Relaxed structures from a DFT study of an adlayer of CH3CH(CH2)CH3 on Al/Cu-terminated θ-CuAl2(101)

They can include metastable forms and reference structures, such as a clean host or a free molecule. Learned potentials proposed many of the starting structures, and made any amorphous part.

A slab (Al48C4Cu24H9), relaxed in rev-vdW-DF2 with the first 30 atoms held:
85
Lattice="12.0884 0 0 -3.0221 11.6434 0 0 0 25" pbc="T T F"
Al 3.979 2.763 6
Al 10.023 2.763 6
Al 0.957 6.644 6
Al 7.001 6.644 6
Al -2.065 10.525 6
Al 3.979 10.525 6
Cu 0 1.254 6.348
Cu 6.044 1.254 6.348
Cu 3.022 5.135 6.348
Cu 9.066 5.135 6.348
Cu 0 9.016 6.348
Cu 6.044 9.016 6.348
Al 0.957 3.626 6.696
Al 7.001 3.626 6.696
Al 3.979 7.507 6.696
Al 10.023 7.507 6.696
Al 0.957 11.388 6.696
Al 7.001 11.388 6.696
Al 2.065 1.235 7.896
Al 8.11 1.235 7.896
Al -0.957 5.116 7.896
Al 5.088 5.116 7.896
Al 2.065 8.997 7.896
Al 8.11 8.997 7.896
Cu 3.022 3.607 8.244
Cu 9.066 3.607 8.244
Cu 0 7.488 8.244
Cu 6.044 7.488 8.244
Cu 3.022 11.369 8.244
Cu 9.066 11.369 8.244
Al 5.064 2.076 8.589
Al 11.118 2.087 8.591
Al 2.043 5.956 8.591
Al 8.084 5.954 8.584
Al -0.998 9.837 8.587
Al 5.096 9.852 8.626
Al 6.999 3.568 9.748
Al 10.043 7.427 9.718
Al 0.961 11.322 9.749
Al 0.974 3.564 9.762
Al 3.986 7.438 9.757
Al 7.03 11.366 9.765
Cu 3 2.033 10.144
Cu 9.039 2.06 10.124
Cu -0.013 5.913 10.147
Cu 6.022 5.918 10.146
Cu 3.004 9.802 10.141
Cu 9.028 9.81 10.196
Al 0.945 0.486 10.52
Al 6.978 0.522 10.481
Al 3.971 4.368 10.505
Al 10.046 4.367 10.489
Al 0.992 8.228 10.499
Al 7.009 8.241 10.516
Al 8.065 5.822 11.631
Al -0.957 9.748 11.559
Al 5.024 9.783 11.642
Al 5.026 1.999 11.658
Al 11.059 1.989 11.656
Al 2.013 5.867 11.658
Cu 3.045 0.414 12.031
Cu 9.026 0.456 11.983
Cu 0.031 4.278 12.034
Cu 6.046 4.301 12.031
Cu 9.136 8.097 11.961
Cu 3.05 8.184 12.032
Al 1.655 2.488 12.345
Al 7.7 2.539 12.338
Al 4.662 6.375 12.341
Al 1.671 10.274 12.34
Al 7.657 10.322 12.334
Al -1.344 6.327 12.365
H 9.145 9.085 14.116
C 8.473 9.968 14.15
H 9.153 10.835 14.269
H 5.959 8.673 14.391
H 5.992 11.248 14.756
H 7.264 7.674 15.076
C 6.658 8.579 15.242
C 7.534 9.827 15.36
C 6.691 11.08 15.594
H 10.343 0.335 15.685
H 6.053 8.425 16.148
H 8.181 9.692 16.25
H 6.093 10.987 16.513

A slab (Al48C4Cu24H9), relaxed in rev-vdW-DF2 with the first 30 atoms held:
85
Lattice="12.0884 0 0 -3.0221 11.6434 0 0 0 25" pbc="T T F"
Al 3.979 2.763 6
Al 10.023 2.763 6
Al 0.957 6.644 6
Al 7.001 6.644 6
Al -2.065 10.525 6
Al 3.979 10.525 6
Cu 0 1.254 6.348
Cu 6.044 1.254 6.348
Cu 3.022 5.135 6.348
Cu 9.066 5.135 6.348
Cu 0 9.016 6.348
Cu 6.044 9.016 6.348
Al 0.957 3.626 6.696
Al 7.001 3.626 6.696
Al 3.979 7.507 6.696
Al 10.023 7.507 6.696
Al 0.957 11.388 6.696
Al 7.001 11.388 6.696
Al 2.065 1.235 7.896
Al 8.11 1.235 7.896
Al -0.957 5.116 7.896
Al 5.088 5.116 7.896
Al 2.065 8.997 7.896
Al 8.11 8.997 7.896
Cu 3.022 3.607 8.244
Cu 9.066 3.607 8.244
Cu 0 7.488 8.244
Cu 6.044 7.488 8.244
Cu 3.022 11.369 8.244
Cu 9.066 11.369 8.244
Al 5.044 2.074 8.588
Al 11.136 2.089 8.624
Al 2.053 5.969 8.589
Al 8.089 5.957 8.591
Al -0.979 9.837 8.584
Al 5.066 9.838 8.593
Al 7.006 3.558 9.749
Al 10.025 7.449 9.749
Al 0.972 11.313 9.731
Al 0.983 3.603 9.762
Al 3.996 7.448 9.759
Al 7.009 11.321 9.76
Cu 9.048 2.039 10.144
Cu -0.024 5.938 10.126
Cu 6.024 5.915 10.142
Cu 3.008 9.796 10.147
Cu 9.043 9.799 10.144
Cu 2.98 2.048 10.196
Al 0.96 0.479 10.507
Al 7.035 0.465 10.499
Al 3.97 4.366 10.522
Al 10.006 4.399 10.481
Al 0.982 8.248 10.486
Al 6.995 8.251 10.507
Al 5.085 1.983 11.559
Al 2 5.868 11.648
Al -0.997 9.708 11.62
Al 11.053 2.016 11.665
Al 8.053 5.881 11.654
Al 5.036 9.746 11.659
Cu 3.087 0.348 11.985
Cu 9.088 0.418 12.036
Cu -0.034 4.337 11.989
Cu 6.073 4.298 12.028
Cu 3.052 8.16 12.033
Cu 9.073 8.184 12.03
Al 1.58 2.536 12.326
Al 7.71 2.507 12.345
Al -1.366 6.413 12.342
Al 4.684 6.38 12.339
Al 7.694 10.265 12.344
Al 1.68 10.212 12.361
H 3.95 3.306 13.98
H 2.74 0.924 14.091
C 2.269 1.933 14.125
H 1.885 4.629 14.597
H 1.376 1.795 14.764
C 3.259 2.929 14.764
C 2.524 4.136 15.349
H 4.7 1.411 15.393
H 3.233 4.886 15.732
C 4.124 2.244 15.826
H 1.873 3.824 16.182
H 4.838 2.953 16.274
H 3.494 1.836 16.634

A slab (Al48C4Cu24H9), relaxed in rev-vdW-DF2 with the first 30 atoms held:
85
Lattice="12.0884 0 0 -3.0221 11.6434 0 0 0 25" pbc="T T F"
Al 3.979 2.763 6
Al 10.023 2.763 6
Al 0.957 6.644 6
Al 7.001 6.644 6
Al -2.065 10.525 6
Al 3.979 10.525 6
Cu 0 1.254 6.348
Cu 6.044 1.254 6.348
Cu 3.022 5.135 6.348
Cu 9.066 5.135 6.348
Cu 0 9.016 6.348
Cu 6.044 9.016 6.348
Al 0.957 3.626 6.696
Al 7.001 3.626 6.696
Al 3.979 7.507 6.696
Al 10.023 7.507 6.696
Al 0.957 11.388 6.696
Al 7.001 11.388 6.696
Al 2.065 1.235 7.896
Al 8.11 1.235 7.896
Al -0.957 5.116 7.896
Al 5.088 5.116 7.896
Al 2.065 8.997 7.896
Al 8.11 8.997 7.896
Cu 3.022 3.607 8.244
Cu 9.066 3.607 8.244
Cu 0 7.488 8.244
Cu 6.044 7.488 8.244
Cu 3.022 11.369 8.244
Cu 9.066 11.369 8.244
Al 5.044 2.073 8.589
Al 11.136 2.089 8.624
Al 2.053 5.969 8.589
Al 8.088 5.957 8.591
Al -0.98 9.837 8.584
Al 5.066 9.838 8.593
Al 7.006 3.558 9.749
Al 10.024 7.449 9.749
Al 0.973 11.312 9.729
Al 0.984 3.603 9.762
Al 3.995 7.449 9.758
Al 7.008 11.321 9.76
Cu 9.048 2.039 10.144
Cu -0.025 5.939 10.126
Cu 6.023 5.915 10.142
Cu 3.008 9.797 10.147
Cu 9.043 9.799 10.144
Cu 2.98 2.048 10.196
Al 0.96 0.478 10.508
Al 7.033 0.466 10.499
Al 3.97 4.366 10.522
Al 10.004 4.4 10.48
Al 0.981 8.25 10.487
Al 6.994 8.251 10.507
Al 5.084 1.983 11.562
Al 2.001 5.87 11.644
Al -0.998 9.708 11.622
Al 11.05 2.015 11.664
Al 8.052 5.882 11.655
Al 5.035 9.747 11.659
Cu 3.088 0.347 11.982
Cu 9.086 0.418 12.036
Cu -0.036 4.336 11.986
Cu 6.072 4.298 12.029
Cu 3.051 8.161 12.033
Cu 9.072 8.184 12.03
Al 1.575 2.53 12.325
Al 7.709 2.507 12.345
Al -1.368 6.414 12.341
Al 4.685 6.381 12.338
Al 7.694 10.266 12.344
Al 1.679 10.212 12.362
H 3.872 3.423 13.993
H 2.784 0.981 14.108
C 2.263 1.964 14.136
H 1.731 4.635 14.597
H 1.371 1.788 14.767
C 3.197 3.014 14.774
H 4.713 1.577 15.416
C 2.395 4.181 15.352
H 3.06 4.971 15.734
C 4.09 2.379 15.844
H 1.76 3.837 16.184
H 4.763 3.126 16.295
H 3.478 1.94 16.648

A slab (Al48C4Cu24H9), relaxed in rev-vdW-DF2 with the first 30 atoms held:
85
Lattice="12.0884 0 0 -3.0221 11.6434 0 0 0 25" pbc="T T F"
Al 3.979 2.763 6
Al 10.023 2.763 6
Al 0.957 6.644 6
Al 7.001 6.644 6
Al -2.065 10.525 6
Al 3.979 10.525 6
Cu 0 1.254 6.348
Cu 6.044 1.254 6.348
Cu 3.022 5.135 6.348
Cu 9.066 5.135 6.348
Cu 0 9.016 6.348
Cu 6.044 9.016 6.348
Al 0.957 3.626 6.696
Al 7.001 3.626 6.696
Al 3.979 7.507 6.696
Al 10.023 7.507 6.696
Al 0.957 11.388 6.696
Al 7.001 11.388 6.696
Al 2.065 1.235 7.896
Al 8.11 1.235 7.896
Al -0.957 5.116 7.896
Al 5.088 5.116 7.896
Al 2.065 8.997 7.896
Al 8.11 8.997 7.896
Cu 3.022 3.607 8.244
Cu 9.066 3.607 8.244
Cu 0 7.488 8.244
Cu 6.044 7.488 8.244
Cu 3.022 11.369 8.244
Cu 9.066 11.369 8.244
Al 5.076 2.088 8.59
Al 11.111 2.076 8.591
Al 2.043 5.956 8.584
Al 8.089 5.957 8.593
Al 5.044 9.836 8.589
Al -0.954 9.85 8.623
Al 0.959 3.567 9.749
Al 3.994 7.431 9.732
Al 7.006 11.32 9.749
Al 7.018 3.566 9.759
Al 10.031 7.44 9.76
Al 0.981 11.364 9.76
Cu 9.046 2.033 10.142
Cu 2.998 2.056 10.126
Cu -0.023 5.917 10.143
Cu 6.031 5.915 10.147
Cu 9.048 9.802 10.145
Cu 2.98 9.81 10.197
Al 0.942 0.517 10.482
Al 6.992 0.484 10.524
Al 4.006 4.365 10.485
Al 10.017 4.369 10.508
Al 0.96 8.242 10.506
Al 7.035 8.227 10.499
Al 2.026 5.824 11.616
Al 5.084 9.744 11.56
Al 5.021 1.985 11.651
Al 11.075 1.999 11.654
Al 8.059 5.865 11.659
Al -1.033 9.778 11.664
Cu 9.095 0.416 12.029
Cu 2.99 0.455 11.991
Cu 0.008 4.302 12.03
Cu 6.075 4.278 12.033
Cu 3.085 8.108 11.987
Cu 9.089 8.18 12.037
Al 1.656 2.531 12.343
Al 7.705 2.495 12.341
Al -1.371 6.384 12.344
Al 1.588 10.306 12.328
Al 7.711 10.27 12.344
Al 4.703 6.33 12.36
H 4.043 10.86 14.043
H 2.652 8.6 14.066
C 2.248 9.638 14.117
H 5.114 0.725 14.571
H 1.34 9.539 14.743
C 3.29 10.546 14.797
C 5.662 0.171 15.352
H 4.556 8.904 15.486
H 6.415 0.849 15.78
C 4.044 9.79 15.895
H 1.917 11.562 16.146
H 4.801 10.431 16.372
H 3.346 9.446 16.676

A slab (Al48C4Cu24H9), relaxed in rev-vdW-DF2 with the first 30 atoms held:
85
Lattice="12.0884 0 0 -3.0221 11.6434 0 0 0 25" pbc="T T F"
Al 3.979 2.763 6
Al 10.023 2.763 6
Al 0.957 6.644 6
Al 7.001 6.644 6
Al -2.065 10.525 6
Al 3.979 10.525 6
Cu 0 1.254 6.348
Cu 6.044 1.254 6.348
Cu 3.022 5.135 6.348
Cu 9.066 5.135 6.348
Cu 0 9.016 6.348
Cu 6.044 9.016 6.348
Al 0.957 3.626 6.696
Al 7.001 3.626 6.696
Al 3.979 7.507 6.696
Al 10.023 7.507 6.696
Al 0.957 11.388 6.696
Al 7.001 11.388 6.696
Al 2.065 1.235 7.896
Al 8.11 1.235 7.896
Al -0.957 5.116 7.896
Al 5.088 5.116 7.896
Al 2.065 8.997 7.896
Al 8.11 8.997 7.896
Cu 3.022 3.607 8.244
Cu 9.066 3.607 8.244
Cu 0 7.488 8.244
Cu 6.044 7.488 8.244
Cu 3.022 11.369 8.244
Cu 9.066 11.369 8.244
Al 5.075 2.087 8.592
Al 11.109 2.076 8.591
Al 2.038 5.953 8.583
Al 8.087 5.958 8.591
Al 5.049 9.838 8.589
Al -0.95 9.851 8.626
Al 0.957 3.568 9.749
Al 3.997 7.426 9.715
Al 7.018 3.565 9.763
Al 10.03 7.439 9.759
Al 7.006 11.322 9.751
Al 0.983 11.368 9.762
Cu 9.043 2.033 10.144
Cu 2.995 2.06 10.124
Cu -0.023 5.918 10.145
Cu 6.032 5.915 10.149
Cu 9.051 9.803 10.144
Cu 2.986 9.808 10.189
Al 0.937 0.523 10.481
Al 6.989 0.487 10.52
Al 4.001 4.368 10.492
Al 10.016 4.369 10.507
Al 0.96 8.244 10.518
Al 7.034 8.232 10.5
Al 2.019 5.825 11.632
Al 5.08 9.744 11.575
Al 5.012 1.988 11.662
Al 11.07 1.998 11.658
Al 8.059 5.869 11.658
Al -1.017 9.789 11.657
Cu 9.087 0.414 12.031
Cu 2.982 0.458 11.987
Cu 0.003 4.3 12.031
Cu 6.073 4.28 12.034
Cu 3.087 8.099 11.957
Cu 9.095 8.186 12.033
Al 1.656 2.535 12.344
Al 7.698 2.49 12.345
Al -1.376 6.38 12.343
Al 1.635 10.338 12.32
Al 7.714 10.276 12.342
Al 4.701 6.336 12.364
C 2.38 10.077 14.167
H 3.146 10.876 14.223
H 2.936 9.127 14.296
H -0.119 8.857 14.406
H 0.723 11.111 15.092
C 1.347 10.219 15.297
C 0.428 8.999 15.354
H 1.014 8.082 15.536
H -0.319 9.091 16.157
C 2.048 10.433 16.644
H 2.687 11.328 16.622
H 2.686 9.568 16.887
H 1.317 10.554 17.458

A slab (Al48C8Cu24H18), relaxed in rev-vdW-DF2 with the first 30 atoms held:
98
Lattice="12.0884 0 0 -3.0221 11.6434 0 0 0 25" pbc="T T F"
Al 3.979 2.763 6
Al 10.023 2.763 6
Al 0.957 6.644 6
Al 7.001 6.644 6
Al -2.065 10.525 6
Al 3.979 10.525 6
Cu 0 1.254 6.348
Cu 6.044 1.254 6.348
Cu 3.022 5.135 6.348
Cu 9.066 5.135 6.348
Cu 0 9.016 6.348
Cu 6.044 9.016 6.348
Al 0.957 3.626 6.696
Al 7.001 3.626 6.696
Al 3.979 7.507 6.696
Al 10.023 7.507 6.696
Al 0.957 11.388 6.696
Al 7.001 11.388 6.696
Al 2.065 1.235 7.896
Al 8.11 1.235 7.896
Al -0.957 5.116 7.896
Al 5.088 5.116 7.896
Al 2.065 8.997 7.896
Al 8.11 8.997 7.896
Cu 3.022 3.607 8.244
Cu 9.066 3.607 8.244
Cu 0 7.488 8.244
Cu 6.044 7.488 8.244
Cu 3.022 11.369 8.244
Cu 9.066 11.369 8.244
Al 5.067 2.08 8.589
Al 11.111 2.08 8.589
Al 2.032 5.947 8.583
Al 8.076 5.947 8.583
Al -0.976 9.844 8.621
Al 5.068 9.844 8.621
Al 3.995 7.42 9.713
Al 10.039 7.419 9.713
Al 0.961 3.569 9.752
Al 7.005 3.569 9.752
Al 0.975 11.361 9.754
Al 7.019 11.361 9.753
Cu 2.986 2.053 10.119
Cu 9.03 2.053 10.12
Cu -0.023 5.911 10.146
Cu 6.021 5.911 10.145
Cu 2.978 9.811 10.191
Cu 9.022 9.811 10.191
Al 0.915 0.517 10.496
Al 6.959 0.517 10.496
Al 3.983 4.367 10.491
Al 10.027 4.367 10.49
Al 0.984 8.221 10.512
Al 7.027 8.222 10.512
Al 2.009 5.82 11.642
Al 8.053 5.819 11.641
Al -0.976 9.774 11.562
Al 5.069 9.775 11.565
Al 4.995 1.995 11.662
Al 11.04 1.995 11.661
Cu 2.982 0.449 11.978
Cu 9.026 0.45 11.979
Cu 0.007 4.277 12.032
Cu 6.051 4.278 12.032
Cu 3.095 8.099 11.953
Cu 9.139 8.098 11.952
Al 1.646 2.515 12.337
Al 7.689 2.515 12.336
Al 1.636 10.336 12.331
Al 7.684 10.342 12.332
Al -1.367 6.313 12.362
Al 4.68 6.317 12.363
H 8.996 9.02 14.176
H 3.002 9.069 14.177
C 2.408 10.006 14.172
C 8.462 9.994 14.166
H 9.261 10.76 14.242
H 3.155 10.82 14.267
H -0.215 8.956 14.422
H 5.764 9.153 14.465
H 9.261 0.049 14.713
H 0.05 11.527 14.7
H 0.98 7.866 15.165
H 6.884 7.974 15.188
C 0.46 8.829 15.288
C 6.444 8.976 15.318
C 1.449 9.993 15.374
C 7.522 10.059 15.381
H 4.451 0.524 15.622
H 10.698 0.586 15.613
C 0.722 11.326 15.555
C 6.904 11.446 15.56
H -0.169 8.768 16.19
H 5.83 8.966 16.233
H 2.071 9.831 16.277
H 8.143 9.855 16.277
H 0.107 11.32 16.468
H 6.302 11.495 16.481

A slab (Al48C8Cu24H18), relaxed in rev-vdW-DF2 with the first 30 atoms held:
98
Lattice="12.0884 0 0 -3.0221 11.6434 0 0 0 25" pbc="T T F"
Al 3.979 2.763 6
Al 10.023 2.763 6
Al 0.957 6.644 6
Al 7.001 6.644 6
Al -2.065 10.525 6
Al 3.979 10.525 6
Cu 0 1.254 6.348
Cu 6.044 1.254 6.348
Cu 3.022 5.135 6.348
Cu 9.066 5.135 6.348
Cu 0 9.016 6.348
Cu 6.044 9.016 6.348
Al 0.957 3.626 6.696
Al 7.001 3.626 6.696
Al 3.979 7.507 6.696
Al 10.023 7.507 6.696
Al 0.957 11.388 6.696
Al 7.001 11.388 6.696
Al 2.065 1.235 7.896
Al 8.11 1.235 7.896
Al -0.957 5.116 7.896
Al 5.088 5.116 7.896
Al 2.065 8.997 7.896
Al 8.11 8.997 7.896
Cu 3.022 3.607 8.244
Cu 9.066 3.607 8.244
Cu 0 7.488 8.244
Cu 6.044 7.488 8.244
Cu 3.022 11.369 8.244
Cu 9.066 11.369 8.244
Al 5.068 2.081 8.621
Al 11.113 2.08 8.621
Al 2.047 5.961 8.593
Al 8.092 5.961 8.593
Al -0.989 9.829 8.585
Al 5.053 9.828 8.583
Al 0.973 11.302 9.718
Al 7.017 11.299 9.713
Al 0.973 3.599 9.752
Al 7.018 3.599 9.753
Al 3.986 7.449 9.755
Al 10.031 7.448 9.756
Cu -0.035 5.931 10.121
Cu 6.009 5.933 10.119
Cu 2.998 9.79 10.146
Cu 9.044 9.79 10.147
Cu 2.982 2.047 10.187
Cu 9.026 2.046 10.186
Al 0.981 0.461 10.511
Al 7.025 0.459 10.513
Al 3.938 4.399 10.497
Al 9.985 4.397 10.496
Al 0.963 8.243 10.494
Al 7.007 8.243 10.493
Al 5.067 2.015 11.577
Al 11.108 2.013 11.579
Al -1.011 9.703 11.641
Al 5.031 9.7 11.641
Al 1.967 5.868 11.679
Al 8.013 5.869 11.675
Cu 3.093 0.341 11.962
Cu 9.137 0.336 11.952
Cu -0.04 4.328 11.987
Cu 6.003 4.33 11.983
Cu 3.03 8.154 12.033
Cu 9.077 8.155 12.034
Al 1.644 2.578 12.319
Al 7.694 2.582 12.319
Al -1.375 6.386 12.348
Al 4.668 6.387 12.348
Al 1.66 10.199 12.364
Al 7.698 10.194 12.362
C 2.363 2.249 14.168
C 8.411 2.322 14.178
H 9.233 3.065 14.222
H -0.153 1.045 14.309
H 2.923 1.296 14.269
H 8.894 1.336 14.332
H 3.126 3.047 14.269
H 5.818 1.315 14.42
H 0.705 3.248 15.128
H 6.838 3.506 15.068
C 0.383 1.127 15.27
C 1.317 2.338 15.291
C 7.385 2.57 15.296
H 0.955 0.194 15.408
C 6.365 1.433 15.371
H 6.87 0.474 15.582
H 11.716 1.186 16.069
H 5.621 1.609 16.164
C 8.093 2.753 16.644
H 8.805 3.591 16.607
C 2.004 2.466 16.655
H 2.656 3.352 16.691
H 2.628 1.579 16.856
H 8.656 1.843 16.909
H 1.266 2.551 17.468
H 7.371 2.952 17.451

A slab (Al48C8Cu24H18), relaxed in rev-vdW-DF2 with the first 30 atoms held:
98
Lattice="12.0884 0 0 -3.0221 11.6434 0 0 0 25" pbc="T T F"
Al 3.979 2.763 6
Al 10.023 2.763 6
Al 0.957 6.644 6
Al 7.001 6.644 6
Al -2.065 10.525 6
Al 3.979 10.525 6
Cu 0 1.254 6.348
Cu 6.044 1.254 6.348
Cu 3.022 5.135 6.348
Cu 9.066 5.135 6.348
Cu 0 9.016 6.348
Cu 6.044 9.016 6.348
Al 0.957 3.626 6.696
Al 7.001 3.626 6.696
Al 3.979 7.507 6.696
Al 10.023 7.507 6.696
Al 0.957 11.388 6.696
Al 7.001 11.388 6.696
Al 2.065 1.235 7.896
Al 8.11 1.235 7.896
Al -0.957 5.116 7.896
Al 5.088 5.116 7.896
Al 2.065 8.997 7.896
Al 8.11 8.997 7.896
Cu 3.022 3.607 8.244
Cu 9.066 3.607 8.244
Cu 0 7.488 8.244
Cu 6.044 7.488 8.244
Cu 3.022 11.369 8.244
Cu 9.066 11.369 8.244
Al 5.067 2.08 8.59
Al 11.112 2.08 8.59
Al 2.033 5.947 8.584
Al 8.076 5.947 8.583
Al -0.977 9.843 8.618
Al 5.067 9.843 8.618
Al 3.996 7.42 9.716
Al 10.04 7.419 9.715
Al 0.963 3.567 9.753
Al 7.007 3.567 9.753
Al 0.975 11.36 9.754
Al 7.019 11.36 9.753
Cu 2.987 2.051 10.119
Cu 9.031 2.051 10.119
Cu -0.023 5.909 10.146
Cu 6.021 5.909 10.146
Cu 2.978 9.81 10.19
Cu 9.023 9.81 10.19
Al 0.917 0.516 10.497
Al 6.961 0.516 10.497
Al 3.986 4.361 10.489
Al 10.03 4.361 10.489
Al 0.988 8.218 10.51
Al 7.031 8.218 10.51
Al 2.01 5.817 11.639
Al 8.054 5.816 11.639
Al -0.972 9.775 11.554
Al 5.072 9.776 11.555
Al 4.995 1.99 11.669
Al 11.04 1.991 11.668
Cu 2.986 0.446 11.982
Cu 9.03 0.447 11.981
Cu 0.01 4.273 12.033
Cu 6.054 4.273 12.033
Cu 3.098 8.099 11.958
Cu 9.142 8.099 11.956
Al 1.648 2.51 12.34
Al 7.692 2.51 12.339
Al 1.635 10.33 12.333
Al 7.68 10.331 12.332
Al -1.373 6.302 12.361
Al 4.672 6.303 12.361
H 3.079 9.066 14.133
H 9.122 9.077 14.139
C 2.414 9.954 14.164
C 8.461 9.969 14.164
H -0.12 8.695 14.323
H 5.923 8.723 14.342
H 3.098 10.815 14.31
H 9.15 10.829 14.3
H -0.056 11.262 14.736
H 5.999 11.295 14.729
H 1.148 7.662 15.025
H 7.187 7.693 15.054
C 0.553 8.575 15.192
C 6.597 8.61 15.21
C 1.448 9.806 15.352
C 7.497 9.838 15.355
C 0.617 11.067 15.589
C 6.674 11.106 15.582
H 4.279 0.311 15.714
H 10.341 0.348 15.695
H -0.078 8.417 16.08
H 5.967 8.465 16.101
H 2.072 9.644 16.254
H 8.123 9.683 16.257
H -0.007 10.964 16.491
H 6.053 11.016 16.487

A slab (Al48C8Cu24H18), relaxed in rev-vdW-DF2 with the first 30 atoms held:
98
Lattice="12.0884 0 0 -3.0221 11.6434 0 0 0 25" pbc="T T F"
Al 3.979 2.763 6
Al 10.023 2.763 6
Al 0.957 6.644 6
Al 7.001 6.644 6
Al -2.065 10.525 6
Al 3.979 10.525 6
Cu 0 1.254 6.348
Cu 6.044 1.254 6.348
Cu 3.022 5.135 6.348
Cu 9.066 5.135 6.348
Cu 0 9.016 6.348
Cu 6.044 9.016 6.348
Al 0.957 3.626 6.696
Al 7.001 3.626 6.696
Al 3.979 7.507 6.696
Al 10.023 7.507 6.696
Al 0.957 11.388 6.696
Al 7.001 11.388 6.696
Al 2.065 1.235 7.896
Al 8.11 1.235 7.896
Al -0.957 5.116 7.896
Al 5.088 5.116 7.896
Al 2.065 8.997 7.896
Al 8.11 8.997 7.896
Cu 3.022 3.607 8.244
Cu 9.066 3.607 8.244
Cu 0 7.488 8.244
Cu 6.044 7.488 8.244
Cu 3.022 11.369 8.244
Cu 9.066 11.369 8.244
Al 5.066 2.081 8.618
Al 11.109 2.079 8.615
Al 2.049 5.963 8.593
Al 8.093 5.963 8.592
Al -0.982 9.833 8.588
Al 5.055 9.827 8.584
Al 0.968 3.597 9.742
Al 7.017 3.6 9.75
Al 0.972 11.309 9.739
Al 7.019 11.297 9.715
Al 3.987 7.448 9.754
Al 10.034 7.447 9.757
Cu -0.03 5.929 10.122
Cu 6.012 5.934 10.119
Cu 2.998 9.79 10.145
Cu 9.046 9.789 10.146
Cu 2.98 2.05 10.186
Cu 9.025 2.044 10.184
Al 0.99 0.457 10.5
Al 7.026 0.457 10.514
Al 3.938 4.401 10.498
Al 9.991 4.393 10.498
Al 0.966 8.239 10.491
Al 7.011 8.244 10.494
Al 5.075 2.026 11.562
Al 11.106 2.002 11.569
Al -1.005 9.707 11.635
Al 5.032 9.697 11.641
Al 1.969 5.862 11.688
Al 8.02 5.87 11.671
Cu 9.136 0.333 11.955
Cu 3.098 0.358 11.993
Cu -0.033 4.323 11.989
Cu 6.008 4.334 11.981
Cu 3.033 8.15 12.033
Cu 9.083 8.157 12.034
Al 1.63 2.573 12.31
Al 7.698 2.583 12.314
Al -1.373 6.384 12.346
Al 4.671 6.387 12.347
Al 1.658 10.187 12.359
Al 7.704 10.197 12.368
H 2.971 1.014 14.021
C 2.199 1.817 14.097
C 8.398 2.318 14.179
H 9.183 3.098 14.248
H 0.363 0.686 14.314
H 8.927 1.354 14.32
H 5.849 1.198 14.352
H 2.738 2.639 14.608
H -0.176 3.11 14.752
C 1.032 1.292 14.958
H 6.766 3.412 15.077
C 6.376 1.312 15.315
C 7.348 2.493 15.288
H 6.918 0.369 15.506
C 0.21 2.443 15.541
H -0.921 11.159 15.65
C 1.55 0.372 16.069
H 5.615 1.432 16.101
H 11.438 2.065 16.115
H 0.83 3.053 16.219
H 2.233 0.921 16.738
C 8.027 2.665 16.651
H 8.704 3.534 16.651
H -2.301 11.622 16.678
H 8.624 1.772 16.9
H 7.285 2.809 17.452

A slab (Al48C12Cu24H27), relaxed in rev-vdW-DF2 with the first 30 atoms held:
111
Lattice="12.0884 0 0 -3.0221 11.6434 0 0 0 25" pbc="T T F"
Al 3.979 2.763 6
Al 10.023 2.763 6
Al 0.957 6.644 6
Al 7.001 6.644 6
Al -2.065 10.525 6
Al 3.979 10.525 6
Cu 0 1.254 6.348
Cu 6.044 1.254 6.348
Cu 3.022 5.135 6.348
Cu 9.066 5.135 6.348
Cu 0 9.016 6.348
Cu 6.044 9.016 6.348
Al 0.957 3.626 6.696
Al 7.001 3.626 6.696
Al 3.979 7.507 6.696
Al 10.023 7.507 6.696
Al 0.957 11.388 6.696
Al 7.001 11.388 6.696
Al 2.065 1.235 7.896
Al 8.11 1.235 7.896
Al -0.957 5.116 7.896
Al 5.088 5.116 7.896
Al 2.065 8.997 7.896
Al 8.11 8.997 7.896
Cu 3.022 3.607 8.244
Cu 9.066 3.607 8.244
Cu 0 7.488 8.244
Cu 6.044 7.488 8.244
Cu 3.022 11.369 8.244
Cu 9.066 11.369 8.244
Al 5.036 2.073 8.582
Al 11.127 2.086 8.614
Al 8.068 5.941 8.582
Al 2.033 5.956 8.58
Al -0.983 9.836 8.616
Al 5.069 9.839 8.625
Al 6.996 3.564 9.742
Al 3.999 7.419 9.716
Al 10.034 7.419 9.706
Al 0.974 11.358 9.728
Al 0.967 3.607 9.75
Al 7.022 11.356 9.762
Cu 9.024 2.052 10.116
Cu -0.036 5.92 10.128
Cu 6.011 5.904 10.142
Cu 2.949 2.063 10.173
Cu 2.975 9.798 10.181
Cu 9.01 9.803 10.188
Al 0.907 0.498 10.496
Al 6.988 0.487 10.483
Al 3.957 4.372 10.504
Al 10.007 4.386 10.469
Al 0.989 8.204 10.495
Al 7.012 8.212 10.514
Al 5.047 1.988 11.546
Al -0.986 9.725 11.552
Al 5.056 9.761 11.572
Al 11.001 2.013 11.676
Al 1.976 5.81 11.669
Al 8.032 5.817 11.653
Cu 3.017 0.384 11.947
Cu 9.12 8.088 11.944
Cu 9.024 0.438 11.981
Cu -0.045 4.302 11.995
Cu 6.05 4.271 12.03
Cu 3.088 8.081 11.955
Al 1.541 2.508 12.32
Al 7.694 2.51 12.334
Al 1.643 10.261 12.312
Al 7.666 10.312 12.336
Al -1.392 6.311 12.368
Al 4.671 6.304 12.365
H 3.825 3.391 13.942
H 2.815 0.888 14.031
C 2.278 1.866 14.091
H 9.051 9.102 14.199
C 2.359 9.992 14.178
C 8.438 10.026 14.186
H 0.028 8.463 14.253
H 3.048 9.127 14.254
H 3.004 10.885 14.309
H 9.166 10.859 14.275
H 5.828 8.941 14.431
H 1.405 1.653 14.738
C 3.215 2.911 14.736
H 1.688 4.483 14.732
H 6.056 11.515 14.699
H 4.829 1.514 15.192
H 7.036 7.87 15.181
C 0.549 8.57 15.22
H 0.584 10.716 15.183
H 1.24 7.715 15.319
C 6.502 8.827 15.3
C 1.314 9.892 15.3
C 2.409 4.016 15.423
C 7.474 10.005 15.385
H 10.442 0.536 15.627
C 6.726 11.327 15.557
C 4.199 2.256 15.709
H 3.071 4.807 15.808
H -0.207 8.491 16.017
H 4.866 3.005 16.164
H 5.871 8.76 16.2
H 1.837 3.605 16.272
H 8.095 9.855 16.292
H 3.659 1.737 16.519
H 6.105 11.314 16.468
C 1.982 10.049 16.671
H 2.512 11.011 16.748
H 2.719 9.244 16.832
H 1.242 10 17.486
